Computed values

Q: What does DFT-r2SCAN give for CsK2AsO4 (space group I-42m) (-1% uniaxial strain along [110])?
A: The volume is 20.2 Å³ per atom.

Q: What does DFT (LDA) give for ordered Cd₀.₂₅Zn₀.₇₅O (space group P4̄m2)?
A: The volume is 12.3 Å³ per atom.